Ti9Nb [P-6m2] was studied in SCAN (remark: doubtful: it includes the strain energy of another functional's geometry), where its formation energy equals 0.0 eV per atom.
Within DFT (PBE), TaNbO4 [Cmmm] is found to have a formation energy of -2.6 eV per atom.
GeBiSbTe4 [R3m] was studied in DFT-LDA (remark: doubtful: it includes the strain energy of another functional's geometry), where its formation energy equals 0.0 eV per atom.
Within LAK, trigonal Cd2HgTe3 [P3m1, No. 156] is found to have a formation energy of -0.4 eV per atom.
Within SevenNet-0 (machine-learned potential), rhombohedral Ga4C3 [R-3m, No. 166] is found to have a formation energy of 0.4 eV per atom.
Within MACE-MPA-0 (machine-learned potential), rhombohedral CuRh3WTa [R3m, No. 160] is found to have a formation energy of 0.0 eV per atom.
Within DFT (PBEsol), orthorhombic Zn3CaO4 [Amm2, No. 38] (remark: doubtful: it relaxed to a cell whose proportions differ from the given one's by over 8%) is found to have a formation energy of -1.8 eV per atom.
Within PET-OMAD-S (machine-learned potential), cubic Laves phase LaMg2 is found to have a formation energy of -0.1 eV per atom.
rhombohedral SiGe2C [R3m, No. 160] was studied in MACE-MPA-0 (machine-learned potential), where its formation energy equals 0.3 eV per atom.
trigonal SnGe2SiO8 [P3, No. 143] was studied in LAK (remark: doubtful: it includes the strain energy of another functional's geometry), where its formation energy equals -2.0 eV per atom.
Within DFT (PBEsol), orthorhombic SnHfS4 [Cmmm, No. 65] is found to have a formation energy of -0.9 eV per atom.
trigonal AlTlPAs [P3m1, No. 156] was studied in PBE+D3(BJ) (remark: doubtful: it includes the strain energy of another functional's geometry), where its formation energy equals -0.1 eV per atom.